transition-state theory on ωB97M-V//r2SCAN+rVV10 gives the reaction O-H* + Hf(NMe2)4 → O-Hf(NMe2)3* + HNMe2 (Hf(NMe2)4 = tetrakis(dimethylamido)hafnium) at a full inhibitor layer of 2,2,6,6-tetramethyl-3,5-heptanedione (enol) (bound by Hthd + OH* → C11H19O2* + H2O; 1.4 per nm²), less one molecule per cell, on a-SiO2 with an OH site density of 4.1 sites/nm² (1.45 nm² cell, gas at 10 Pa) (remark: not checked against measurements; one patch of a glass that a learned potential made; other bonds change too; the slab has a lower form; with estimated vibrations) an activation energy from the local Arrhenius slope for gaseous product desorption at 250 °C of 1.99 eV and a log10 of the first-order rate constant for desorption of the gaseous product in s⁻¹ at 250 °C of -2.4.
transition-state theory on HSE06-D3(BJ)//r2SCAN+rVV10 gives the reaction C6H5S* + H2O → PhSH + OH* at a full inhibitor layer of benzenethiol (bound by PhSH + OH* → C6H5S* + H2O; 4.2 per nm²) on a-HfO2 with an OH site density of 6.7 sites/nm² (1.19 nm² cell, gas at 10 Pa) (remark: r2SCAN+rVV10 missed its lab check on layers' densities and losses; one patch of a glass that a learned potential made; with estimated vibrations) an activation energy from the local Arrhenius slope for gaseous product desorption at 250 °C of 0.83 eV and a log10 of the first-order rate constant for desorption of the gaseous product in s⁻¹ at 250 °C of 8.9.
transition-state theory on HSE06-D3(BJ)//r2SCAN+rVV10 predicts that the reaction N-H* + CoCp2 → N-Co(C5H5)* + CpH (CoCp2 = bis(cyclopentadienyl)cobalt) on amorphous Si3N4 with 4.3 NH2 and 4.3 NH per nm² (1.16 nm² cell, gas at 10 Pa) (remark: not checked against measurements; its edge-sharing tetrahedra may be unusually reactive; its electronic state is in doubt; one patch of a glass that a learned potential made; the slab has a lower form) has an activation energy from the local Arrhenius slope for gaseous product desorption at 250 °C of 0.70 eV and a log10 of the first-order rate constant for desorption of the gaseous product in s⁻¹ at 250 °C of 12.6.
transition-state theory on r2SCAN+rVV10 gives the reaction O-H* + MoO2Cl2 → O-MoO2Cl* + HCl at a full inhibitor layer of HCOOH (bound by HCOOH + OH* → CHO2* + H2O; 4.5 per nm²), less one molecule per cell, on a-Al2O3 with an OH site density of 7.2 sites/nm² (1.11 nm² cell, gas at 10 Pa) (remark: not checked against measurements; one patch of a glass that a learned potential made; the slab has a lower form; with estimated vibrations) an activation energy from the local Arrhenius slope for gaseous product desorption at 400 °C of 0.36 eV, a log10 of the prefactor of desorption of the gaseous product in s⁻¹ at 400 °C of 15.1 and a log10 of the first-order rate constant for desorption of the gaseous product in s⁻¹ at 400 °C of 12.4.